Calculations on the aqueous conversion of [CeF(H2O)7]²⁺ (distorted dodecahedral, doublet) to [CeF(H2O)8]²⁺ (tricapped trigonal prismatic, doublet) (equation balanced using liquid H2O) with ωB97M-V/SMD//B3LYP-D4 with no outer waters (remark: not checked against measurements) yield a standard Gibbs energy change at 25 °C of 4.0 kJ/mol. Calculations on gaseous SnH3(OSiMe3)⁻ (doublet, anion of: trihydrido(trimethylsiloxo)tin) with ωB97X-D3(BJ) yield a highest Hirshfeld spin population on one lone H on the central Sn of 0.19 and a Hirshfeld spin population on the trimethylsiloxo ligand of 0.17. With PBEsol at r2SCAN's lattice, we obtain for the F_{O}–V_{Si} complex in quartz (silicon dioxide) (P3221) (defect charge -1, C1 point symmetry) a bond length F-Si (at the defect) of 1.579 Å and a bond length O-O (at the defect) of 1.469 Å. Calculations on Cu(hfac)2 adsorbed on Al-terminated θ-CuAl2(001) precovered with 21.9 Cu per nm² (1.83 nm² cell, hfac: hexafluoroacetylacetonate) with RPBE//rev-vdW-DF2 (remark: the same calculation in rev-vdW-DF2 missed its lab check on clean surfaces; the surface itself rearranges; the layer rearranges into a lower form than its reference; it may split as it lands; the layer is metastable) yield an adsorption energy (negative if bound) of -0.73 eV and a change in adsorption energy from the clean surface (positive if weaker) of 2.55 eV. With r2SCAN+rVV10//rev-vdW-DF2, we obtain for adsorbed Al(C2H5)3 on Al/Rh-terminated RhAl(110) (remark: the same calculation in rev-vdW-DF2 missed its lab check on binding energies) a harmonic free energy of adsorption at 10 Pa (200 °C) of -0.52 eV, a harmonic free energy of adsorption at 10 Pa (300 °C) of -0.21 eV and a harmonic free energy of adsorption at 10 Pa (400 °C) of 0.09 eV. Calculations on the etch step *OH + *OH → *O + H2O(g) (H2O forming from OH and a neighbouring OH; once the site has reacted with 2 HF) on bare anatase TiO2(101) (1.16 nm² cell) with transition-state theory on ωB97M-V//r2SCAN+rVV10 (remark: not checked against measurements; the initial surface may have a lower form; the products lie above the transition state) yield a log10 of the rate constant of crossing the barrier in s⁻¹ (25 °C) of -0.4, a log10 of the rate constant of crossing the barrier in s⁻¹ (250 °C) of 4.9 and a log10 of the rate constant of crossing the barrier in s⁻¹ (600 °C) of 7.7. Calculations on the surface reaction C2H5(ads) + O(ads) → CH3CH(ads) + OH(ads) on Mo(321) with rev-vdW-DF2 yield a C-H distance in the transition state (breaking bond) of 1.45 Å, a H-O distance in the transition state (forming bond) of 1.21 Å, a magnitude of the transition state's imaginary frequency (rigid slab) of 1357 cm-1, a net Bader charge on the adsorbate in the transition state of -1.47 e and a zero-point correction to the forward barrier of -0.16 eV. Calculations on an ordered monolayer of the carboxylic acid C9H18O2 (R-COOH → RCOO* + ½ H2, R = octyl) on bare Ru(0001) (3.97 molecules per nm², 1 per cell) with r2SCAN+rVV10 on rev-vdW-DF2 geometries (remark: this kind of calculation missed its lab check; such changes were mostly too negative) yield a change in work function on coating of -1.63 eV. Calculations on the band of the antisymmetric deformation of CH3 bonded to Si (2 modes per cell) at the reacting site before the step SiH2CH3* → SiH* + CH4(g) (at two bonded surface atoms (Si-SiH2CH3 and Si-H)) on Si(110) covered with hydrogen except at the reacting site (computational cell 1.3 nm² in area) with r2SCAN+rVV10 yield a harmonic wavenumber (intensity-weighted mean) of 1443 cm-1 and a harmonic wavenumber with D in place of H of 1041 cm-1. Calculations on the gas-phase reaction IrCl(CO)2 → Ir(CO)2 + Cl with a collision-limit estimate on PBE0-D3(BJ) (remark: not checked against measurements; spin-orbit coupling is treated only roughly) yield a log10 of an upper bound on the high-pressure rate constant in s⁻¹ (200 °C) of -26.6, a log10 of an upper bound on the high-pressure rate constant in s⁻¹ (300 °C) of -19.1 and a log10 of an upper bound on the high-pressure rate constant in s⁻¹ (400 °C) of -13.9. With HSE06, we obtain for C on N's site next to a vacancy of N in wurtzite AlN (P63mc) (in its lowest form at each charge) (remark: not checked against measurements) a lowest principal value of the elastic dipole (positive if it expands the crystal) (charge 0) of 1.5 eV, a middle principal value of the elastic dipole (positive if it expands the crystal) (charge 0) of 4.2 eV and a highest principal value of the elastic dipole (positive if it expands the crystal) (charge 0) of 5.8 eV. Calculations on the reaction O-[C4H12NSi]* + HfI4 → O-HfI3* + [C4H12NSi]I at a full inhibitor layer of bis(dimethylamino)dimethylsilane (bound by SiMe2(NMe2)2 + H* → SiC4H12N* + C2H7N; 1.7 per nm²) on a-HfO2 (6.7 OH/nm²) (1.19 nm² of surface per supercell) with r2SCAN+rVV10 (remark: not checked against measurements; one patch of a glass that a learned potential made) yield a reaction energy (from the separated reactants to the adsorbed products) of -0.31 eV and a reaction energy (from the separated reactants to the separated products) of -0.03 eV. With r2SCAN-D4//ωB97X-D3(BJ), we obtain for gaseous RuO2I (name: iododioxoruthenium) (remark: not checked against measurements; probably a little low, as the bonds to iodine come out too short) a vertical electron affinity of 2.83 eV and an anion vertical detachment energy of 3.10 eV. Calculations on polar orthorhombic (Pca21) HfO2 with Sc on 18.8% of the cation sites and compensating vacancies on 4.69% of the O sites (stress-free, one quasi-random Hf26Sc6O61 cell) with r2SCAN+rVV10 (remark: the polar phase is strongly distorted; a more distorted form of the stress-free polar phase is lower) yield a density of 9.275 g/cm³ and an effective polar phonon frequency of 268 cm-1. Calculations on atomic H adsorbed on Sc/Si-terminated ScSi(010) (axes c < a < b) with r2SCAN+rVV10//rev-vdW-DF2 (remark: the same calculation in rev-vdW-DF2 missed its lab check) yield a formation energy (against H2(g)) of -0.43 eV. With PBEsol ΔSCF on r2SCAN+rVV10 geometries, we obtain for a Mo atom (in ClMoO2; bonded to 2 O and Cl, and to O of the surface) of the adsorbed product of the step MoO2Cl2 → MoO2Cl* + Cl* on uncovered (111) face of In2O3 in its bixbyite form (adsorbed at a surface density of 0.56 × 10¹⁴ per cm²) (remark: its lab check passed, but had no case like this; its calibration, in a metal, may not carry over; the product may have lower forms; less sure, as electrons probably drifted into a level that the hole pulls down; functionals disagree widely; less sure for a transition metal in a compound) a core-level Mo 3d5/2 binding energy (from the vacuum level of the adsorbate-free surface, calibrated to one measured line) of 237.26 eV. With LC-ωPBE-D3(BJ)/SMD//B3LYP-D4, we obtain for acidic Ga–N hydrolysis (cluster: Ga(OH)2(H2O)-NHGa(OH)2(H2O), model for: GaN, etchant: aq. H3O⁺) (3 additional explicit water molecules, 1 M etchant, hydrolysis) (remark: this method missed its lab check; includes the metal's uptake of water; the metal may hold too few waters; forms with a further bridge, which can be much lower, were left out) a Gibbs energy of the reactant complex relative to the separated reactants (25 °C) of -19.7 kJ/mol, a Gibbs energy of the transition state relative to the separated reactants (Ga-N breaks, 25 °C) of 46.5 kJ/mol and a Gibbs energy of the product complex relative to the separated reactants (25 °C) of -44.4 kJ/mol. With HSE06+rVV10 on r2SCAN+rVV10 geometries, we obtain for Ag adatom on freestanding perfect graphene, biaxially stretched by 6% (remark: not checked against measurements) a barrier to pass through the sheet from where it lands of 8.49 eV. Calculations on aqueous [Pb(C2H6O7P2)(H2O)3] (roughly square pyramidal, singlet, ligand bound by 2 phosphoryl O, protonated at alcohol O and phosphoryl O ×2; ligand, in any protonation state: 1-hydroxyethane-1,1-diphosphonate) with B3LYP-D4/C-PCM with 12 explicit outer waters yield a mean bond length from Pb to the ligand's phosphoryl O of 2.478 Å, a mean bond length from Pb to water of 2.641 Å, a number of hydrogen bonds donated to the outer waters of 5 and a number of hydrogen bonds accepted from the outer waters of 7. With B2GP-PLYP-D3(BJ)//ωB97X-D3(BJ), we obtain for the gas-phase ion-pair formation e⁻ + GaMe2Ph → GaMe2⁺ + Ph⁻ + e⁻ (remark: not checked against measurements) a thermochemical threshold energy at 0 K of 8.63 eV. Calculations on an O atom (bonded to 4 Ga; 3.73 Å from the defect) at interstitial H (charge +1; as a hydroxyl; nearest metals Ga at 2.2 Å, Ga at 2.3 Å, Ga at 2.6 Å, Ga at 2.9 Å and Ga at 2.9 Å) in non-crystalline Ga2O3 with LAK on r2SCAN geometries (remark: such values missed their lab check; a learned potential made the glass; includes a lasting rearrangement of the glass; the sign means little, as η is near 1) yield a quadrupole coupling C_Q of ¹⁷O of -1.27 MHz. With one-shot HSE06 on r2SCAN+rVV10 orbitals and geometries, we obtain for bulk polar orthorhombic (Pca21) ZrO2 (remark: not checked against measurements) an energy relative to the bulk monoclinic (P21/c) phase of 62.4 meV per cation. With r2SCAN, we obtain for an O atom (bonded to 2 Ga and 1 Zn; 3.68 Å from the defect) at an O vacancy holding two H (charge +2; as one H on metal and a hydroxyl; the missing O was bonded to 2 In and 1 Ga; nearest metals Ga at 1.7 Å, In at 2.0 Å, In at 2.4 Å, Ga at 3.3 Å and Zn at 3.8 Å) in low-density a-InGaZnO4 (ρ = 4.75 g/cm³) (remark: such values missed their lab check; a learned potential made the glass) a quadrupole coupling C_Q of ¹⁷O of 5.19 MHz and a field-gradient asymmetry η of 0.57. Calculations on the gas-phase reaction SiH3(NMe2) + HF → SiH2F(NMe2) + H2 with CCSD(T)//PBE0-D3(BJ) (remark: not checked against measurements; the barrier from the reactants' complex may be much higher) yield an activation enthalpy at 298 K (one step, from separated reactants) of 112.0 kJ/mol.